Ta2Eu4Na2K2O13 (C2/c, #15) | r2SCAN | Na quadrupolar coupling magnitude 1.74 MHz | frequency of the uppermost Na NQR line 0.881 MHz | Vzz at the Ta nucleus 22.8 ×10²¹ V/m² | asymmetry parameter of the electric field gradient at Ta 0.83 | Ta quadrupolar coupling magnitude 1748 MHz | frequency of the uppermost Ta NQR line 347 MHz
RhLiCs2Br6 (P-3m1, #164) | r²SCAN+rVV10 | Li quadrupolar coupling magnitude 0.022 MHz | frequency of the uppermost Li NQR line 0.011 MHz | Vzz at the Rh nucleus 0.21 ×10²¹ V/m² | asymmetry parameter of the electric field gradient at Rh 0.00 | Vzz at the Br nucleus 38.6 ×10²¹ V/m² | asymmetry parameter of the electric field gradient at Br 0.12
stannite-type HgCu2GeS4 | r2SCAN | Ge quadrupolar coupling magnitude 5.13 MHz | frequency of the uppermost Ge NQR line 0.855 MHz | Vzz at the S nucleus 11.1 ×10²¹ V/m² | asymmetry parameter of the electric field gradient at S 0.51 | S quadrupolar coupling magnitude 18.6 MHz | frequency of the uppermost S NQR line 9.69 MHz
PdMn2Sc3Ge3 (Amm2, #38) | r2SCAN | Pd quadrupolar coupling magnitude 2.70 MHz | frequency of the uppermost Pd NQR line 0.804 MHz
CsHg2InCl8 (P-1) | r²SCAN+rVV10 | In quadrupolar coupling magnitude 227 MHz | frequency of the uppermost In NQR line 35.2 MHz
ZnCo3Sc2 (R-3m, #166) | r2SCAN | Co quadrupolar coupling magnitude 11.8 MHz | frequency of the uppermost Co NQR line 2.52 MHz | Vzz at the Zn nucleus -5.26 ×10²¹ V/m² | asymmetry parameter of the electric field gradient at Zn 0.00 | Zn quadrupolar coupling magnitude 15.5 MHz | frequency of the uppermost Zn NQR line 4.65 MHz
LiGaHfCl6 (P-31c) | r²SCAN+rVV10 | Ga quadrupolar coupling magnitude 1.48 MHz | frequency of the uppermost Ga NQR line 0.742 MHz | Vzz at the Hf nucleus -0.45 ×10²¹ V/m² | asymmetry parameter of the electric field gradient at Hf 0.00 | Hf quadrupolar coupling magnitude 36.4 MHz | frequency of the uppermost Hf NQR line 7.79 MHz
Ga2Cu3Sr (P6/mmm, #191) | r2SCAN | Cu quadrupolar coupling magnitude 4.95 MHz | frequency of the uppermost Cu NQR line 2.52 MHz | Vzz at the Ga nucleus -7.26 ×10²¹ V/m² | asymmetry parameter of the electric field gradient at Ga 0.00 | Ga quadrupolar coupling magnitude 30.0 MHz | frequency of the uppermost Ga NQR line 15.0 MHz
CaRbCsBr4 (I4mm, #107) | r²SCAN+rVV10 | Rb quadrupolar coupling magnitude 4.35 MHz | frequency of the uppermost Rb NQR line 2.18 MHz | Vzz at the Ca nucleus -0.43 ×10²¹ V/m² | asymmetry parameter of the electric field gradient at Ca 0.00 | Ca quadrupolar coupling magnitude 0.421 MHz | frequency of the uppermost Ca NQR line 0.090 MHz
MgCuF5 (C2/c, #15) | r2SCAN | Mg quadrupolar coupling magnitude 10.5 MHz | frequency of the uppermost Mg NQR line 3.15 MHz
Ni2PtZn (I4/mmm) | r2SCAN | Zn quadrupolar coupling magnitude 7.58 MHz | frequency of the uppermost Zn NQR line 2.27 MHz
ordered La3SbSe1.5S0.5 (C2/m, #12) | r²SCAN+rVV10 | S quadrupolar coupling magnitude 2.21 MHz | frequency of the uppermost S NQR line 1.11 MHz
TiCoKS3 (P21/m, #11) | r2SCAN | Co quadrupolar coupling magnitude 23.4 MHz | frequency of the uppermost Co NQR line 4.81 MHz | Vzz at the Ti nucleus -1.90 ×10²¹ V/m² | asymmetry parameter of the electric field gradient at Ti 0.22 | Ti quadrupolar coupling magnitude 11.3 MHz | frequency of the uppermost Ti NQR line 2.42 MHz
SnPuRa2O6 (Fm-3m, #225) | r²SCAN+U | O quadrupolar coupling magnitude 3.34 MHz | frequency of the uppermost O NQR line 0.999 MHz
Na2GeOS2 (Cmc21) | r2SCAN | Ge quadrupolar coupling magnitude 45.5 MHz | frequency of the uppermost Ge NQR line 7.49 MHz | Vzz at the O nucleus 11.4 ×10²¹ V/m² | asymmetry parameter of the electric field gradient at O 0.80 | O quadrupolar coupling magnitude 7.09 MHz | frequency of the uppermost O NQR line 1.94 MHz
Ni6MnMo (P4/mmm, #123) | r2SCAN | Mn quadrupolar coupling magnitude 4.06 MHz | frequency of the uppermost Mn NQR line 1.22 MHz
In2CoMg (Cmcm, #63) | r2SCAN | Co quadrupolar coupling magnitude 28.5 MHz | frequency of the uppermost Co NQR line 5.78 MHz | Vzz at the In nucleus -9.84 ×10²¹ V/m² | asymmetry parameter of the electric field gradient at In 0.74 | In quadrupolar coupling magnitude 184 MHz | frequency of the uppermost In NQR line 29.2 MHz
Pt9Cu2In (P4/mmm) | r2SCAN | In quadrupolar coupling magnitude 10.8 MHz | frequency of the uppermost In NQR line 1.81 MHz
H6O2ZrF6 (C2/c, #15) | r²SCAN+rVV10 | O quadrupolar coupling magnitude 8.45 MHz | frequency of the uppermost O NQR line 2.53 MHz
Ni2BaP2 (Fddd, #70) | r2SCAN | Ni quadrupolar coupling magnitude 2.54 MHz | frequency of the uppermost Ni NQR line 1.29 MHz | Vzz at the P nucleus 1.78 ×10²¹ V/m² | asymmetry parameter of the electric field gradient at P 0.07
Sr2NiF8 (C2/m) | r²SCAN+U | Ni quadrupolar coupling magnitude 22.0 MHz | frequency of the uppermost Ni NQR line 11.0 MHz
CsCuHfS3 (Cmcm) | r2SCAN | Cu quadrupolar coupling magnitude 3.89 MHz | frequency of the uppermost Cu NQR line 1.96 MHz | Vzz at the Hf nucleus 6.13 ×10²¹ V/m² | asymmetry parameter of the electric field gradient at Hf 0.29 | Hf quadrupolar coupling magnitude 499 MHz | frequency of the uppermost Hf NQR line 106 MHz
BaPdO2 (Cmcm) | r2SCAN | O quadrupolar coupling magnitude 5.43 MHz | frequency of the uppermost O NQR line 1.62 MHz
SrMgPt2In (I-4m2) | r2SCAN | Mg quadrupolar coupling magnitude 1.61 MHz | frequency of the uppermost Mg NQR line 0.482 MHz | Vzz at the In nucleus 1.75 ×10²¹ V/m² | asymmetry parameter of the electric field gradient at In 0.00 | In quadrupolar coupling magnitude 32.7 MHz | frequency of the uppermost In NQR line 5.44 MHz